Simulation summary

- tetragonal Pd5Ti3 (space group P4/mmm): SCAN electronic DOS in a window of about ±0.4 eV centered on the Fermi energy 0.649 states/eV per atom
- tetragonal Fe4RuTi5 (space group P4/mmm), Nb_Ti (site 1 of 3), 1 out of 20: r2SCAN+rVV10 (remark: doubtful) electronic DOS in a window of about ±0.4 eV centered on the Fermi energy 0.431 states/eV per atom